First-principles data

compound  space group  case  functional  time of the highest potential energy [fs]  distance of the struck atom from its site (at the highest potential energy) [Å]  closest Al-Al approach in the cell [Å]  closest Al-Sb approach in the cell [Å]  closest Sb-Sb approach in the cell [Å]
aluminum antimonide  F-43m  recoil event initiated on the antimony sublattice, E_PKA = 13.1 eV, single run, coordination 4 Al, 144-atom box, 0 K, recoil angle ≈3° to [111] and 68° to a PKA-to-neighbor bond vector, impact parameter b = 2.3 Å for Al 4.6 Å ahead  r2SCAN molecular dynamics  216.0  4.35  2.30  2.36  2.53